First-principles data

compound; space group; case; functional; result
Hf2Zr2VS10; P3m1, No. 156; Br at the S position (site 2 of 10), substitution level 1/30; PBEsol+DMFT; "maximum long-time d-shell magnetic moment in the paramagnetic phase 1.360 Bohr magnetons; largest instantaneous d-shell magnetic moment 2.102 Bohr magnetons"
Ni6SiGe; Fm-3m; -; PBEsol+DMFT; "maximum long-time d-shell magnetic moment in the paramagnetic phase 0.080 Bohr magnetons; largest instantaneous d-shell magnetic moment 1.004 Bohr magnetons; quasiparticle mass enhancement 1.518"
CrIr3; Pm-3m, No. 221; -; PBEsol+DMFT; "maximum long-time d-shell magnetic moment in the paramagnetic phase 1.102 Bohr magnetons; largest instantaneous d-shell magnetic moment 2.309 Bohr magnetons"
HoMn2Si2; I4/mmm, No. 139; Ge at the Si position, 25% Ge-doped; PBEsol+DMFT; "maximum long-time d-shell magnetic moment in the paramagnetic phase 1.863 Bohr magnetons; largest instantaneous d-shell magnetic moment 2.568 Bohr magnetons"